DFT results

formula & space group & case & method & remark & result \\
\hline
trigonal ordered MoSSe₀.₅Te₀.₅ & P3m1 & - & DFT-LDA & - & hole eff. mass (directional harmonic avg.) 1.025 m_0 \\
ordered GaTe₀.₅Se₀.₅ & - & 2D sheet & r²SCAN & - & hole eff. mass (directional harmonic avg.) 0.207 m_0; average in-plane Young's modulus of the sheet 70.79 N/m \\
rhombohedral ordered In₀.₅Al₀.₅Sb & R3m & -1% uniaxial strain along [0001] & r²SCAN & - & hole eff. mass (directional harmonic avg.) 0.107 m_0 \\
Li6S2HBr & C2 & - & LAK & - & hole eff. mass (directional harmonic avg.) 1.458 m_0 \\
BaMoS4 & I41/a & - & GGA-PBEsol & - & hole eff. mass (directional harmonic avg.) 1.077 m_0 \\
AsTaF8 & Cmmm & on the lattice of SbTaF8 & GGA-PBE & doubtful & hole eff. mass (directional harmonic avg.) 3.107 m_0 \\
monoclinic ordered Mg₀.₄Zn₀.₆O & Cm & -1.2% biaxial strain in the (001) plane & GGA-PBEsol & doubtful & hole eff. mass (directional harmonic avg.) 0.713 m_0 \\
Ba2ScTaO6 & Pmm2 & +1.5% uniaxial strain along [100] & GGA-PBE & doubtful & hole eff. mass (directional harmonic avg.) 1.734 m_0 \\
Mo2SeS3 & - & sheet, -0.8% biaxial strain in its plane & GFN1-xTB (tight binding) & - & hole eff. mass (directional harmonic avg.) 1.478 m_0; strain energy 1.319 meV per atom; avg. in-plane σ2D (tension > 0) -0.859 N/m \\
hexagonal YCl₃ & P6₃/m & -2.4% uniaxial strain along [0001] & r²SCAN & doubtful & hole eff. mass (directional harmonic avg.) 1.304 m_0 \\
orthorhombic Nb₂O₅ & Cmmm & - & GGA-PBEsol & - & hole eff. mass (directional harmonic avg.) 1.977 m_0 \\
tetragonal AgKCl₂ & P4/mmm & - & GGA-PBEsol & - & hole eff. mass (directional harmonic avg.) 0.781 m_0; isotropic shear modulus μ (Hill approximation) 11.52 GPa; polycrystalline Young's modulus (Hill) 30.96 GPa; stiffness matrix element C11 46.90 GPa; stiffness matrix element C12 35.23 GPa \\
GaInO3 & R-3c & - & GGA-PBE & doubtful & hole eff. mass (directional harmonic avg.) 1.352 m_0 \\
WMoS2Se2 & P3m1 & +1% uniaxial strain along [11-20] & DFT-LDA & - & hole eff. mass (directional harmonic avg.) 0.739 m_0; strain energy 1.194 meV per atom; uniaxial tensile stress (negative in compression) 2.051 GPa \\
orthorhombic ordered Ge₀.₅Si₀.₅O₂ & Pmn2₁ & +1.6% biaxial strain in the (001) plane & GGA-PBE & - & hole eff. mass (directional harmonic avg.) 1.404 m_0 \\
hexagonal GaLuO₃ & P6₃/mmc & - & GGA-PBEsol & - & hole eff. mass (directional harmonic avg.) 1.066 m_0 \\
tetragonal NbPb₂InO₆ & P4/mmm & - & GGA-PBEsol & doubtful & hole eff. mass (directional harmonic avg.) 0.651 m_0 \\
GaSe & - & sheet, on the lattice of GaS & PW91 & - & hole eff. mass (directional harmonic avg.) 0.250 m_0 \\
orthorhombic GeSi₂O₆ & C222 & - & SCAN & doubtful & hole eff. mass (directional harmonic avg.) 3.073 m_0 \\
orthorhombic ordered Hf₀.₂₅Zr₀.₇₅S₂ & Pmm2 & - & GGA-PBE & doubtful & hole eff. mass (directional harmonic avg.) 0.367 m_0 \\
trigonal SnSr₃Se & P3m1 & - & GGA-PBE & doubtful & hole eff. mass (directional harmonic avg.) 0.529 m_0 \\
monoclinic ZnHg₂Te₃ & C2 & +1% uniaxial strain along [100], other dimensions held & GGA-PBE & doubtful & hole eff. mass (directional harmonic avg.) 0.514 m_0 \\
tetragonal ZrGeO₄ & I4̄m2 & - & r²SCAN & - & hole eff. mass (directional harmonic avg.) 5.319 m_0 \\
GeSn2N4 & P21/m & +2% uniaxial strain along [001], other dimensions held & GGA-PBEsol & doubtful & hole eff. mass (directional harmonic avg.) 3.883 m_0 \\
tetragonal TiPbO₃ & - & - & mBJ & - & hole eff. mass (directional harmonic avg.) 0.574 m_0 \\
ordered Mo₀.₂₅W₀.₇₅Se₂ & - & 2D sheet & LAK & - & hole eff. mass (directional harmonic avg.) 0.459 m_0 \\
alpha-TeO₂ & P4₁2₁2 & +3% biaxial strain in the (100) plane & GGA-PBEsol & - & hole eff. mass (directional harmonic avg.) 2.442 m_0; strain energy 5.149 meV per atom; average in-plane stress (tensile positive) 1.957 GPa \\
WMoO6 & P4cc & -1.5% biaxial strain in the (001) plane & mBJ & - & hole eff. mass (directional harmonic avg.) 1.355 m_0 \\
vacancy-ordered double perovskite PtRb₂Br₆ & Fm3̄m & - & GGA-PBEsol & doubtful & hole eff. mass (directional harmonic avg.) 1.018 m_0 \\
wurtzite AlN & P63mc & +2% uniaxial strain along [0001], other dimensions held & GGA-PBE & - & hole eff. mass (directional harmonic avg.) 0.733 m_0; strain energy 4.630 meV per atom; uniaxial tensile stress (negative in compression) 7.090 GPa \\
orthorhombic HgCs₂Se₂ & Pbam & - & GGA-PBEsol & doubtful & hole eff. mass (directional harmonic avg.) 2.822 m_0 \\
cubic InScLa₂O₆ & Fm3̄m & - & GGA-PBEsol & doubtful & hole eff. mass (directional harmonic avg.) 0.790 m_0 \\